Calculated properties

When gaseous SbH2(OSiMe3) (name: dihydrido(trimethylsiloxo)antimony) is calculated with ωB97M-V//ωB97X-D3(BJ), the change in the cation's energy on relaxing from the neutral's geometry (the cation is in loosely held pieces) is -1.17 eV.